Q: What does PBEsol give for neutral boron at an interstitial site in ScPt6Al (P4/mmm) (32-atom cell, from the pure elements)?
A: The formation energy E_f is -0.2 eV.